DFT results

MACE-MPA-0 (machine-learned potential) run on GaAl2N3 (Pm), Ti substituting for Ga (site 1 of 2), 1 in 4 finished: energy of substitution = -1.55 eV
GGA-PBEsol run on VAlC₂ (#186), neutral Hᵢ center, 32-atom cell, μi = μi(pure element) finished: ΔEf = 0.09 eV